Computed values

compound & space group & method & density [g/cm3] & mean nearest-neighbour distance [Å] & lattice parameter along the a axis [Å] & b-axis length [Å] & c-axis length [Å] & average distance from the Pb site to its 4 nearest neighbors [Å] \\
\hline
Cs2Hg3Pb2S8 & P-1 & HSE06 & 5.262 & 2.595 & 6.971 & 8.219 & 9.594 & 2.494 \\